Computed values

Cu4Nb4TaSi4 [I4/m, no. 87], neutral Si vacancy, 26 atoms per supercell / HSE06 / density of states N(E) averaged over approximately EF ± 0.4 eV: 0.319 states/eV per atom
ZnNi4O8 [R-3m, no. 166], Ir on the Ni site (site 1 of 2), 1 out of 8 / r2SCAN (remark: not the ground state; doubtful: the cells may differ in a second way, such as a distortion that only some of them made, so their differences needn't come from the stated change) / density of states N(E) averaged over approximately EF ± 0.4 eV: 0.249 states/eV per atom / spin polarization ratio near the Fermi energy: 24.51 %
HfPdAgIn [F-43m], Cd substituting for In, 1 in 8 / LDA / density of states N(E) averaged over approximately EF ± 0.4 eV: 0.438 states/eV per atom
InAg4 [I4/m, no. 87] / PBEsol / density of states N(E) averaged over approximately EF ± 0.4 eV: 0.278 states/eV per atom / modulus of rigidity (Hill average): 24.89 GPa / Hill Young's modulus EH: 69.29 GPa / elastic stiffness coefficient c11: 132.2 GPa / elastic stiffness coefficient c12: 86.82 GPa / elastic stiffness coefficient c13: 100.5 GPa
CuNbSe3 [R-3] / LDA / density of states N(E) averaged over approximately EF ± 0.4 eV: 0.470 states/eV per atom
ordered Ba0.5Ca0.5PtGa [P-3m1, no. 164], neutral Ca vacancy, 24 atoms per supercell / r2SCAN / density of states N(E) averaged over approximately EF ± 0.4 eV: 0.544 states/eV per atom
InAg12Au3 [P4/mmm, no. 123], neutral Ag vacancy (site 1 of 5), 32 atoms per supercell / r2SCAN / density of states N(E) averaged over approximately EF ± 0.4 eV: 0.272 states/eV per atom
Y5SiSe5 [P-1], neutral Se interstitial, 33-atom cell / r2SCAN+rVV10 / density of states N(E) averaged over approximately EF ± 0.4 eV: 0.253 states/eV per atom
L10 IrNb / rev-vdW-DF2 / density of states N(E) averaged over approximately EF ± 0.4 eV: 0.854 states/eV per atom
CuUSb [P63/mmc, no. 194], Ta on the U site, 1 out of 12 / r2SCAN (remark: doubtful) / density of states N(E) averaged over approximately EF ± 0.4 eV: 0.894 states/eV per atom / spin polarization ratio near the Fermi energy: 30.49 % / net spin magnetisation per cell: 28.39 μB / maximum site-projected spin moment: 2.543 μB
InIr2U2 [P4/mbm, no. 127] / HSE06 / density of states N(E) averaged over approximately EF ± 0.4 eV: 0.630 states/eV per atom / spin polarization ratio near the Fermi energy: 23.61 % / maximum site-projected spin moment: 1.859 μB
Mn4CuAl5 [P4/mmm] / PBEsol / density of states N(E) averaged over approximately EF ± 0.4 eV: 0.538 states/eV per atom / spin polarization ratio near the Fermi energy: -33.29 % / maximum site-projected spin moment: 2.263 μB
shandite-type In2Ni3Se2 / HSE12s / density of states N(E) averaged over approximately EF ± 0.4 eV: 0.268 states/eV per atom
TiCuAl4 [I4/mmm], Hf substituting for Ti, 1 in 4 / rVV10 / density of states N(E) averaged over approximately EF ± 0.4 eV: 0.793 states/eV per atom
La2Mg5Ca [C2/m, no. 12], neutral La vacancy, 32 atoms per supercell / HISS / density of states N(E) averaged over approximately EF ± 0.4 eV: 0.627 states/eV per atom
SnZn3Y4 [R-3m, no. 166] / AM05 / density of states N(E) averaged over approximately EF ± 0.4 eV: 0.699 states/eV per atom
ZrHf4CN4 [I4mm, no. 107], S on the N site (site 1 of 4), 1 out of 20 / HSE06 / density of states N(E) averaged over approximately EF ± 0.4 eV: 0.225 states/eV per atom
Nb2Hf2CN3 [P2/m, no. 10], neutral N-on-C antisite, 32 atoms per supercell / r2SCAN+SOC / density of states N(E) averaged over approximately EF ± 0.4 eV: 0.376 states/eV per atom
InPd9Mg2 [P4/mmm, no. 123], neutral In-on-Pd antisite (site 4 of 4), 24 atoms per supercell / HSE06 / density of states N(E) averaged over approximately EF ± 0.4 eV: 0.495 states/eV per atom
W2B [I4/mcm, no. 140], Ga on the W site, 1 out of 16 / OFR2 / density of states N(E) averaged over approximately EF ± 0.4 eV: 0.485 states/eV per atom
Pb2AsI [R3m], Sn substituting for As, 1 in 7 / r2SCAN / density of states N(E) averaged over approximately EF ± 0.4 eV: 0.123 states/eV per atom
Sc2RhIn8 [P4/mmm], neutral In vacancy (site 3 of 3), 33-atom cell / HSE06 / density of states N(E) averaged over approximately EF ± 0.4 eV: 0.330 states/eV per atom
MnRhCoGa [F-43m] / OFR2 / density of states N(E) averaged over approximately EF ± 0.4 eV: 0.569 states/eV per atom / spin polarization ratio near the Fermi energy: 59.48 % / maximum site-projected spin moment: 3.108 μB
AlAgZr [P31m, no. 157], neutral interstitial Ag, 27 atoms per supercell / PBEsol / density of states N(E) averaged over approximately EF ± 0.4 eV: 0.586 states/eV per atom